| crystal | symmetry | case | functional | remark | result | experiment |
|---|---|---|---|---|---|---|
| Zr2Co2Ag | Immm, #71 | - | DFT-PBEsol | - | density of states within about 0.2 eV of the Fermi level 0.901 states/eV per atom; spin polarisation near the Fermi level -3.30 %; largest spin moment on one atom 0.168 μB | - |
| Ag2CoSn | P63/mmc | on the lattice of Mg2CoSn | DFT-HSE06 | doubtful: the run may have ended in a false, metastable or unconverged electronic or spin state | density of states within about 0.2 eV of the Fermi level 0.273 states/eV per atom; spin polarisation near the Fermi level -12.34 %; largest spin moment on one atom 1.869 μB | - |
| Pt | - | uniaxial [111] strain of +3% | DFT-r2SCAN | - | density of states within about 0.2 eV of the Fermi level 1.691 states/eV per atom; mean Fermi velocity 4.368 10⁵ m/s; Drude plasma energy (mean over directions) 8.930 eV; Drude plasma energy (in the basal plane) 9.221 eV; Drude plasma energy (along c) 8.317 eV; resistivity times mean free path, ρλ (mean over directions) 3.719 10⁻¹⁶ Ω m² | unstrained Pt (Fm-3m): plasma energy = 5.1 eV, plasma energy = 6.6 eV (300 K, infrared Drude fit); unstrained Pt (fcc, Fm-3m): plasma energy = 5.15 eV (optical) |
| NiAg2Sn2 | P-6m2, #187 | lattice fixed to that of NiCu2Sn2 | MS2 | - | density of states within about 0.2 eV of the Fermi level 0.226 states/eV per atom | - |
| FeMn | Pm-3m, #221 | - | GW (G0W0@PBE) | - | density of states within about 0.2 eV of the Fermi level 1.071 states/eV per atom; spin polarisation near the Fermi level 62.92 % | - |
| V4GeSn3 | Amm2, #38 | - | DFT-r2SCAN | - | density of states within about 0.2 eV of the Fermi level 1.090 states/eV per atom | - |
| Ca2Cu | I4/mmm, #139 | - | WC+SOC | doubtful | density of states within about 0.2 eV of the Fermi level 0.915 states/eV per atom | - |
| La2GaAl2Ge | P-6m2, #187 | +1% (0001) biaxial strain | mBEEF | - | density of states within about 0.2 eV of the Fermi level 0.412 states/eV per atom; mean in-plane stress, positive in tension 1.616 GPa | - |
| L12 Ni3Ge | Pm-3m | - | rev-vdW-DF2 | - | density of states within about 0.2 eV of the Fermi level 0.611 states/eV per atom; mean Fermi velocity 1.419 10⁵ m/s | - |
| CaSc2Ni3 | P4/mmm, #123 | - | HSE12s | - | density of states within about 0.2 eV of the Fermi level 0.551 states/eV per atom | - |
| Zr2Zn3Ge | Pmm2 | - | DFT-HSE06 | - | density of states within about 0.2 eV of the Fermi level 0.378 states/eV per atom | - |
| ScAg2Zn3 | P6/mmm, #191 | - | DFT-HSE06 | - | density of states within about 0.2 eV of the Fermi level 0.373 states/eV per atom; shear modulus (Hill average) 48.57 GPa; Young's modulus (Hill average) 123.4 GPa; elastic constant C11 149.0 GPa; elastic constant C12 62.53 GPa; elastic constant C13 47.07 GPa | - |
| AlTiTa | P4/nmm | - | HSE12s | - | density of states within about 0.2 eV of the Fermi level 0.768 states/eV per atom | - |
| SnMoS4 | Cm | - | TM | - | density of states within about 0.2 eV of the Fermi level 0.330 states/eV per atom | - |
| HfTa2 | P6/mmm, #191 | - | vdW-DF3-opt2 | - | density of states within about 0.2 eV of the Fermi level 1.304 states/eV per atom; mean Fermi velocity 3.265 10⁵ m/s | - |
| A15 V3Si | - | - | DFT-PBEsol | - | density of states within about 0.2 eV of the Fermi level 1.551 states/eV per atom | - |
| PdNiCu4 | P4/mmm, #123 | - | DFT-r2SCAN | - | density of states within about 0.2 eV of the Fermi level 0.443 states/eV per atom; Drude plasma energy (mean over directions) 6.351 eV; Drude plasma energy (in the basal plane) 6.444 eV; Drude plasma energy (along c) 6.163 eV; resistivity times mean free path, ρλ (mean over directions) 8.325 10⁻¹⁶ Ω m²; resistivity times mean free path, ρλ (in the basal plane) 7.623 10⁻¹⁶ Ω m² | - |
| rock-salt TaC | - | (110)-plane biaxial strain: -1.5%, cell clamped out of plane | LDA (VWN) | - | density of states within about 0.2 eV of the Fermi level 0.307 states/eV per atom; mean Fermi velocity 9.554 10⁵ m/s | - |
| LiO8 | C2, #5 | - | AM05 | - | density of states within about 0.2 eV of the Fermi level 0.321 states/eV per atom | - |
| Ag5AuCu2 | I4/mmm | - | DFT-PBEsol | - | density of states within about 0.2 eV of the Fermi level 0.278 states/eV per atom; shear modulus (Hill average) 43.21 GPa; Young's modulus (Hill average) 117.1 GPa; elastic constant C11 210.3 GPa; elastic constant C12 76.62 GPa; elastic constant C13 117.7 GPa | - |
| WMoIrCo | Pmmm, #47 | lattice fixed to that of WMoIrPt | DFT-PBEsol | - | density of states within about 0.2 eV of the Fermi level 0.700 states/eV per atom; mean Fermi velocity 4.919 10⁵ m/s; largest spin moment on one atom 0.000 μB | - |
| RhPt2Sn2 | P-3m1 | - | vdW-DF3-opt1 | - | density of states within about 0.2 eV of the Fermi level 0.568 states/eV per atom | - |
| NaRhCl6 | R-3, #148 | - | DFT-PBEsol | - | density of states within about 0.2 eV of the Fermi level 0.893 states/eV per atom; shear modulus (Hill average) 6.87 GPa; Young's modulus (Hill average) 18.66 GPa; elastic constant C11 33.20 GPa; elastic constant C12 16.27 GPa; elastic constant C13 15.16 GPa | - |
| Ga2AsTe | R-3m | - | DFT-r2SCAN | - | density of states within about 0.2 eV of the Fermi level 0.262 states/eV per atom; mean Fermi velocity 10.12 10⁵ m/s | - |